Simulation summary

| Formula | Space group | Case | Theory | Remark | Isotropic hyperfine coupling constant of ¹⁷⁷Hf [MHz] | ¹⁷⁷Hf dipolar HFC A_dip (A∥ = A_iso + 2A_dip) [MHz] |
|---|---|---|---|---|---|---|
| monoclinic hafnium(IV) oxide | P2_1/c, No. 14 | substitutional vanadium on the Hf site, charge -1, spin 1, about C1 symmetry, nucleus: Hf with 7 O at 2.07 to 2.26 Å, 3.39 Å from the atom with the most spin, mean of 2 alike | HSE06 | hardly checked against measurements for such a metal; the isotropic part lacks core polarization | 3.41 | 0.17 |
| ordered Hf0.5Zr0.5O2 | Pc, No. 7 | substitutional W on the Hf site, polar orthorhombic phase, Hf and Zr in alternate (001) planes, charge -1, spin 3/2, about C1 symmetry, nucleus: Hf with 7 O at 2.04 to 2.24 Å, 3.42 Å from the atom with the most spin | r2SCAN on HSE06 geometries | hardly checked against measurements for such a metal; the isotropic part lacks core polarization | 4.15 | 0.17 |